At the DD-PBE0 on HSE06 geometries level, a germanium-on-zirconium substitution in monoclinic zirconium(IV) oxide (space group P2<sub>1</sub>/c) (charge +1, spin 1/2, about C1 symmetry, nucleus: Zr with 7 O at 2.02 to 2.29 Å, 2.14 Å from the atom with the most spin) (remark: the isotropic part lacks core polarization) shows an axial ⁹¹Zr hyperfine coupling b (A∥ = a + 2b) of -0.49 MHz.